{"formula": "Ta2WN3", "sg": "P3", "xc": "MACE-MPA-0 (machine-learned potential)", "C44 [GPa]": 74.88, "Poisson's ratio (Voigt–Reuss–Hill average)": 0.382, "longitudinal acoustic velocity (polycrystalline average) [km/s]": 5.130, "transverse acoustic velocity vT in polycrystalline form [km/s]": 2.240, "θD from elastic constants [K]": 338.3}
{"formula": "In3GaAlN5", "sg": "R3m", "xc": "MACE-MPA-0+D3(BJ) (machine-learned potential)", "C44 [GPa]": 43.29, "Poisson's ratio (Voigt–Reuss–Hill average)": 0.319, "empirical Vickers hardness estimate [GPa]": 7.917, "longitudinal acoustic velocity (polycrystalline average) [km/s]": 5.639, "transverse acoustic velocity vT in polycrystalline form [km/s]": 2.908, "θD from elastic constants [K]": 405.2}
{"formula": "rock-salt NbC", "sg": "Fm-3m", "xc": "DFT (PBEsol)", "C44 [GPa]": 170.7, "measured": "C44 = 150 GPa (rock salt, single crystal)"}
{"formula": "Pb2TiMnO6", "sg": "P4/mmm", "xc": "PET-OMat-S (machine-learned potential)", "C44 [GPa]": 94.23}